Crystal, System, Functional, Remark, Φ_bare [eV]
pristine Cu(111), "ordered monolayer of the thiol C12H10S (R-SH → RS* + ½ H2, R = biphenyl-4-yl), 5.21 × 10¹⁴ molecules/cm², 2 per cell", BEEF-vdW on rev-vdW-DF2 geometries, not checked against measurements, 4.99
pristine Mo(110), "ordered monolayer of the phosphonic acid C11H23O3P (R-PO(OH)2 → RPO3H* + ½ H2, R = undec-10-enyl), 4.09 × 10¹⁴ molecules/cm², 2 per cell", optB88-vdW on rev-vdW-DF2 geometries, not checked against measurements; noisy by about 0.05 eV, 4.86